We ran PET-MAD-S 1.6 (machine-learned potential) on Al3N2As [I-4m2] (constrained to the Al3N2P lattice) (remark: without LO-TO splitting) and found that its ω_max(Γ) is 667 cm⁻¹. When BaIn2H2 [P-3m1] is calculated with PBEsol+D3(BJ), the density of electronic states g(E) within roughly 0.2 eV on either side of the Fermi level is 0.044 states/eV per atom. We ran B3PW91 on Mo3S2SeTe3 [Cm] and found that its computed band-gap energy is 1.60 eV. We ran DFT (PBEsol) on C54-TiSi2 and found that its softest optical mode frequency at q = 0 (negative if unstable) is 188.9 cm⁻¹.